Calculated properties

Compound	Space group	System	Method	Remark	Result
Sc3RhAl3Sn2	P-62m	-	DFT-LDA	-	average DOS within approximately ±0.2 eV of the Fermi level 0.321 states/eV per atom
BaSrPdAg	Amm2	-	HSE06 hybrid DFT	-	average DOS within approximately ±0.2 eV of the Fermi level 0.431 states/eV per atom; mean Fermi speed 5.534 10⁵ m/s
HfNbCu	P4/nmm	-	DFT (PBEsol)	-	average DOS within approximately ±0.2 eV of the Fermi level 0.805 states/eV per atom; polycrystalline shear modulus in the Voigt-Reuss-Hill approximation 57.94 GPa; E_Hill 154.0 GPa; elastic stiffness c11 210.9 GPa; elastic stiffness c12 113.9 GPa; elastic stiffness c13 116.9 GPa
LaPd2In	R-3m	-	MS2	-	average DOS within approximately ±0.2 eV of the Fermi level 0.534 states/eV per atom; mean Fermi speed 5.603 10⁵ m/s
ZrTaW2Ge2	P4mm	on the lattice of ZrTaV2Ge2	DFT (PBEsol)	-	average DOS within approximately ±0.2 eV of the Fermi level 0.499 states/eV per atom
AgPbF6	P-1	on the lattice of AgSnF6	optB88-vdW	-	average DOS within approximately ±0.2 eV of the Fermi level 0.556 states/eV per atom
Ra2YMoO6	Fm-3m	+0.75% biaxial strain in the (001) plane	DFT-LDA	-	average DOS within approximately ±0.2 eV of the Fermi level 0.364 states/eV per atom
BaMg2Si2	I4/mmm	-	HISS+SOC	-	average DOS within approximately ±0.2 eV of the Fermi level 0.103 states/eV per atom
Cu2Al3	P-3m1	+1.2% shear strain between [11-20] and [0001]	TASK	-	average DOS within approximately ±0.2 eV of the Fermi level 0.183 states/eV per atom
Zr2CrN	R-3m	-	DFT-LDA	doubtful: it relaxed to a cell whose proportions differ from the given one's by over 8%	average DOS within approximately ±0.2 eV of the Fermi level 1.009 states/eV per atom; mean Fermi speed 2.533 10⁵ m/s; electron spin polarization in an energy window around E_F -23.48 %; maximum site-projected spin moment 0.631 μ_B
η-AuSn4	Ccce	-0.8% uniaxial strain along [100]	optB88-vdW	-	average DOS within approximately ±0.2 eV of the Fermi level 0.436 states/eV per atom
SiSn	P3m1	+2.4% biaxial strain in the (10-10) plane, other dimensions held	OFR2	-	average DOS within approximately ±0.2 eV of the Fermi level 0.173 states/eV per atom
ZrAg5	Cmmm	-	DFT-LDA	-	average DOS within approximately ±0.2 eV of the Fermi level 0.731 states/eV per atom
Ba2CrO4	I4/mmm	-	DFT (PBEsol)	-	average DOS within approximately ±0.2 eV of the Fermi level 0.438 states/eV per atom; electron spin polarization in an energy window around E_F 98.51 %; maximum site-projected spin moment 1.675 μ_B
In3NAs2	P3m1	+2% biaxial strain in the (10-10) plane, other dimensions held	DFT (PBEsol)	-	average DOS within approximately ±0.2 eV of the Fermi level 0.144 states/eV per atom; elastic strain energy 8.828 meV per atom; average in-plane stress (σ_xx + σ_yy)/2 (tensile > 0) 2.874 GPa
Sn2Si7C	R3m	-	r2SCAN+SOC	-	average DOS within approximately ±0.2 eV of the Fermi level 0.091 states/eV per atom
BaAuSiGe2	I4mm	-	r2SCAN+SOC	-	average DOS within approximately ±0.2 eV of the Fermi level 0.230 states/eV per atom
Ta4GaInC2	P-6m2	on the lattice of Ta4GaAlC2	r2SCAN+D3(BJ)-ATM+SOC	-	average DOS within approximately ±0.2 eV of the Fermi level 0.380 states/eV per atom
Sc3AlO	Pmmm	-	MS2	-	average DOS within approximately ±0.2 eV of the Fermi level 0.529 states/eV per atom
NiAu2Zn	P4/mmm	-	vdW-DF-C09	-	average DOS within approximately ±0.2 eV of the Fermi level 0.382 states/eV per atom; mean Fermi speed 5.145 10⁵ m/s
Sc2O	I4_1/amd	-	r2SCAN-L	-	average DOS within approximately ±0.2 eV of the Fermi level 0.639 states/eV per atom
Ca2Li3	P-3m1	-	DFT (PBEsol)	-	average DOS within approximately ±0.2 eV of the Fermi level 0.871 states/eV per atom; direction-averaged ω_p 5.115 eV; basal-plane Drude plasma energy ħω_p 5.386 eV; c-axis Drude plasma frequency 4.526 eV; direction-averaged ρλ 11.41 10⁻¹⁶ Ω m²; basal-plane ρλ 10.58 10⁻¹⁶ Ω m²
VPt	Pm-3m	on the lattice of VRu	rSCAN	doubtful	average DOS within approximately ±0.2 eV of the Fermi level 1.285 states/eV per atom; mean Fermi speed 3.507 10⁵ m/s; electron spin polarization in an energy window around E_F 42.35 %
CrMn2Ru	Fm-3m	on the lattice of CrMn2Ni	DFT-LDA	doubtful: a control may not isolate what it is meant to, or may not be quite as described	average DOS within approximately ±0.2 eV of the Fermi level 1.815 states/eV per atom; mean Fermi speed 2.989 10⁵ m/s; maximum site-projected spin moment 0.000 μ_B